DFT results

- TlRuO3 (R-3): r2SCAN shear modulus 20 GPa, Young's modulus of elasticity 49 GPa
- CoNiGe (Pnma): r2SCAN shear modulus 65 GPa, Young's modulus of elasticity 174 GPa
- Li2FeO3 (P21/c): r²SCAN+U shear modulus 86 GPa, Young's modulus of elasticity 203 GPa
- TiGeO4 (P2/c): r2SCAN shear modulus 119 GPa, Young's modulus of elasticity 308 GPa
- Sr7Ni2Pd15 (P-3m1): PBEsol shear modulus 40 GPa, Young's modulus of elasticity 105 GPa
- CaMnSn (P-62m): r2SCAN shear modulus 39 GPa, Young's modulus of elasticity 93 GPa
- SbAsTe2Se (Pnma): r²SCAN+rVV10 shear modulus 12 GPa, Young's modulus of elasticity 30 GPa
- CuMn4GaSe8 (F-43m): r2SCAN shear modulus 23 GPa, Young's modulus of elasticity 61 GPa
- Ti6Mo2Ge (R-3): r2SCAN shear modulus 33 GPa, Young's modulus of elasticity 93 GPa
- Na11BiSn4O16 (P2): r²SCAN+rVV10 shear modulus 56 GPa, Young's modulus of elasticity 139 GPa
- Y2Mg2RuIr4Zn3 (Pm): r2SCAN shear modulus 58 GPa, Young's modulus of elasticity 154 GPa
- MgS (P63/m): r2SCAN shear modulus 17 GPa, Young's modulus of elasticity 45 GPa
- SrZr2N2S2 (R-3m): r2SCAN shear modulus 61 GPa, Young's modulus of elasticity 157 GPa
- CaNiGe2O6 (C2/c): r2SCAN shear modulus 55 GPa, Young's modulus of elasticity 142 GPa
- HoVO4 (P4/nbm): r2SCAN shear modulus 64 GPa, Young's modulus of elasticity 170 GPa
- MnCo2As (Fm-3m): r2SCAN shear modulus 80 GPa, Young's modulus of elasticity 212 GPa
- CuAl2O4 (P42/mcm): r²SCAN+U shear modulus 40 GPa, Young's modulus of elasticity 109 GPa
- SrHo2O4 (Pnma): r²SCAN+rVV10 shear modulus 73 GPa, Young's modulus of elasticity 185 GPa
- V2RuGe6 (C222): r2SCAN shear modulus 100 GPa, Young's modulus of elasticity 246 GPa
- Be4Al5V3O16 (Pmn21): r²SCAN+U shear modulus 142 GPa, Young's modulus of elasticity 352 GPa
- AlMoO3 (P21/m): r²SCAN+U shear modulus 62 GPa, Young's modulus of elasticity 160 GPa
- rocksalt RbF (Fm-3m): r2SCAN shear modulus 14 GPa, Young's modulus of elasticity 37 GPa [measured: shear modulus 12.7 GPa, Young's modulus 33.35 GPa (NaCl structure, polycrystal, 298 K, Voigt-Reuss-Hill average of single-crystal constants, from single-crystal elastic constants)]
- α-AlAsO4: r2SCAN shear modulus 27 GPa, Young's modulus of elasticity 64 GPa
- Ta7Re3Au (I4mm): r2SCAN shear modulus 98 GPa, Young's modulus of elasticity 259 GPa
- Ag2TaSbO6 (C2/m): r2SCAN shear modulus 28 GPa, Young's modulus of elasticity 74 GPa
- Mn2Ni (Immm): r2SCAN shear modulus 53 GPa, Young's modulus of elasticity 137 GPa
- Nb4V12SiB9 (P4/mcc): r2SCAN shear modulus 183 GPa, Young's modulus of elasticity 440 GPa
- Ca3N2 (Pnma): r2SCAN shear modulus 34 GPa, Young's modulus of elasticity 87 GPa
- Mn4FeGe (Cmmm): r2SCAN shear modulus 58 GPa, Young's modulus of elasticity 147 GPa
- Cs6Ba2CaI12 (R-3): r2SCAN shear modulus 5 GPa, Young's modulus of elasticity 14 GPa
- Li2V(PO4)F2 (Pnma): r²SCAN+U shear modulus 41 GPa, Young's modulus of elasticity 102 GPa
- SrGe4 (R-3m): r²SCAN+rVV10 shear modulus 42 GPa, Young's modulus of elasticity 102 GPa